Computed values

Within r2SCAN meta-GGA, Al-site vanadium in Ti2AlN (P63/mmc) is found to have a partial charge on vanadium from Bader analysis of -0.40 e, a V magnetic moment of 1.87 Bohr magnetons, a relaxation volume of 0.3 Å^3, a closest V-Ti contact of 2.82 Å and a closest V-Al contact of 2.93 Å.